First-principles data

formula  space group  system  functional  E_g used (HSE06+SOC, < 0 for band overlap) [eV]
stannite Cu2CdSiTe4  I-42m  temperature: 600, bands: hse06, doping: 19  r2SCAN's bands fitted to HSE06's (with spin-orbit coupling)  1.09
cubic TiCs₂I₆  -  -  r2SCAN's bands fitted to HSE06's (with spin-orbit coupling)  1.61
Cu2CdGeTe2S2  Pmn21  temperature: 600, bands: hse06, doping: 19  r2SCAN's bands fitted to HSE06's (with spin-orbit coupling)  1.48
SiTeS  P2₁/c  temperature: 600, bands: hse06, doping: 19  r2SCAN's bands fitted to HSE06's (with spin-orbit coupling)  2.88
ScBi₃Se₆  P2₁/m  temperature: 300, bands: hse06, doping: 19  r2SCAN's bands fitted to HSE06's (with spin-orbit coupling)  0.56
ordered PbTe₀.₅S₀.₅  R3̄m  temperature: 600, bands: hse06, doping: 20  r2SCAN's bands fitted to HSE06's (with spin-orbit coupling)  0.32
Mg₅CaSb₄  P3̄m1  temperature: 900, bands: hse06, doping: 19  r2SCAN's bands fitted to HSE06's (with spin-orbit coupling)  0.67
ordered AuIn₀.₅Ga₀.₅O₂  P3̄m1  temperature: 600, bands: hse06, doping: 21  r2SCAN's bands fitted to HSE06's (with spin-orbit coupling)  0.81